Calculated properties

crystal, space group, system, experiment, theory, remark, result
Mg2Cr2O7 (110) surface, No. 12, 14.8 Å film, -, HSEsol, "doubtful: the cells may be in different spin or electronic states, so their differences needn't come from the stated change", ionization potential 5.9 eV
Hf4ZrSc3Al12, No. 1, -, -, DFT (r2SCAN), -, average distance between Sc and its 13 nearest neighbours 3.105 Å
In4AlP4Sb, No. 119, "Se-on-P substitution (next to 4 In), 1 in 12", -, hybrid DFT (HSE06), doubtful: it includes the strain energy of another functional's geometry, ΔE_sub 0.4 eV
Au3Cu2 (001) surface, No. 12, 4.5 Å film, Cu0.4Au0.6 (alloy): mean surface energy 0.91 J/m² (1123 K), hybrid DFT (HSE06), doubtful: it includes the strain energy of another functional's geometry, E_surf 1.1 J/m2